Computed values

[transition-state theory on rev-vdW-DF2//r2SCAN+rVV10] amorphous SiO2 with 4.1 OH per nm², reaction [C4H10O3P]* + Ru(tmm)(CO)3 → [C4H10O3P]Ru(tmm)(CO)2* + CO (Ru(tmm)(CO)3 = tricarbonyl(trimethylenemethane)ruthenium) at a full inhibitor layer of butylphosphonic acid (bound by BuPO3H2 + OH* → PC4H10O3* + H2O; 3.4 per nm²), less one molecule per cell,, 1.45 nm² cell, gas at 10 Pa (remark: not checked against measurements; an unconfirmed saddle; one patch of a glass that a learned potential made; the slab has a lower form; with estimated vibrations): log10 of the net rate per site in s⁻¹, ignoring competing reactions (150 °C) = -15.0, log10 of the net rate per site in s⁻¹, ignoring competing reactions (250 °C) = -12.5, log10 of the net rate per site in s⁻¹, ignoring competing reactions (350 °C) = -10.7